Calculated properties

crystal & case & functional & remark & Ru-C distance in the transition state (breaking bond) [Å] & magnitude of the transition state's imaginary frequency (rigid slab) [cm-1] & net Bader charge on the adsorbate in the transition state [e] & zero-point correction to the forward barrier [eV] \\
\hline
the reaction Ru(EtCp)(dmpd)* → Ru(dmpd)* + (EtCp)* on Ru(0001) precovered with 3.8 NH per nm² & 1.59 nm² cell, dmpd: 2,4-dimethylpentadienyl & rev-vdW-DF2 & the saddle is mainly another motion than the bond's breaking & 2.13 & 48 & -0.28 & -0.11 \\